* clean (111) facet of Cu, reaction [C6H6N]* + Hf(OtBu)4 → OtBu* + [C6H6N]Hf(OtBu)3 (Hf(OtBu)4 = tetrakis(tert-butoxo)hafnium) at a full inhibitor layer of aniline (bound by aniline → C6H6N* + ½ H2; 5.4 per nm²), less one molecule per cell,, 1.48 nm² supercell: r²SCAN+rVV10 (remark: not checked against measurements; a higher saddle may lie on the way; a surface atom is drawn up, over an unknown barrier; an inhibitor lifts off the surface, over an unknown barrier; an unconfirmed saddle) transition-state energy (relative to the separated reactants) 2.29 eV, activation barrier (from the adsorbed state) 3.13 eV